Computed values

compound; space group; case; method; result; experiment
trigonal HgCd2S2Se; P3m1; ε_biax = +0.8% in the (0001) plane; Stillinger-Weber (force field); "energy relative to the unstrained cell 1.288 meV/atom; mean in-plane stress, positive in tension 0.971 GPa"; -
high quartz (SiO2); -; +2.4% biaxial strain in (0001), no Poisson relaxation; DFT-PBE; "energy relative to the unstrained cell 13.28 meV/atom; mean in-plane stress, positive in tension 6.457 GPa"; -
orthorhombic lead selenide (PbSe); Cmcm; +1.2% uniaxial strain parallel to [100]; DFT (LDA); calculated smallest direct gap 0.674 eV; unstrained PbSe (rocksalt, Fm-3m): smallest direct gap = 0.29 eV (300 K)
tetragonal dysprosium nickel boride (DyNi4B4); P4_2/nmc; -; DFT-PBE; volume 9.9 Å³ per atom; -